First-principles data

DFT (r2SCAN) predicts that LiSe in P63/mmc has an average volume per atom of 19.3 A^3/atom. MACE-MPA-0 (machine-learned potential) gives Ca4As2ClI in R3m, no. 160 (ordering with R3m symmetry, 20% of pairs unlike) an E_rel (reference: R-3m ordering, 40% unlike pairs) of 174.6 meV/atom. MACE-MPA-0 (machine-learned potential) predicts that Sr3Al2O6 in R-3c, no. 167 has a bulk elastic modulus of 67 GPa. DFT (PBEsol) predicts that Ba2CoCuN2 in Pmmm, no. 47 (at the lattice parameters of Ca2CoCuN2) has a density of states within about 0.4 eV of the Fermi energy of 0.483 states/eV per atom.